First-principles data

w-aluminum nitride, substitutional Si impurity at the N site (Si_N), charge 0, spin 1/2, about C1 symmetry, nucleus: Al with 3 N at 1.87 to 1.88 Å and 1 Si at 2.22 Å, 2.22 Å from the atom with the most spin
functional: r2SCAN on HSE06 geometries
remark: the isotropic part lacks core polarization
²⁷Al isotropic hyperfine coupling constant: -15.7 MHz
axial part b of the aluminum-27 hyperfine interaction (A∥ = A_iso + 2b): 1.23 MHz

corundum (aluminium oxide), substitutional C impurity at the O site (C_O), charge +1, spin 1/2, about C1 symmetry, nucleus: Al with 6 O at 1.83 to 1.97 Å, 2.92 Å from the atom with the most spin
functional: r2SCAN on HSE06 geometries
remark: this charge is never the stable one; the isotropic part lacks core polarization
²⁷Al isotropic hyperfine coupling constant: 16.4 MHz
axial part b of the aluminum-27 hyperfine interaction (A∥ = A_iso + 2b): 1.57 MHz

diamond cubic silicon (space group Fd-3m, cubic), complex of substitutional Au and substitutional Al (Au_Si–Al_Si), charge +1, spin 1/2, about Cs symmetry, nucleus: Al with 3 Si at 2.42 to 2.44 Å and 1 Au at 2.56 Å, part of the defect, 3.98 Å from the atom with the most spin
functional: r2SCAN on HSE06 geometries
remark: the isotropic part lacks core polarization
²⁷Al isotropic hyperfine coupling constant: -9.87 MHz
axial part b of the aluminum-27 hyperfine interaction (A∥ = A_iso + 2b): 1.66 MHz